Simulation summary

Q: What does DFT (r2SCAN) give for monoclinic Cu2HfScSi2 in P2_1/m, #11 (+2.4% biaxial strain in the (100) plane, other dimensions held)?
A: The density of states within about 0.4 eV of the Fermi energy is 0.417 states/eV per atom and the direction-averaged in-plane stress σip (positive for tension) is 7.568 GPa.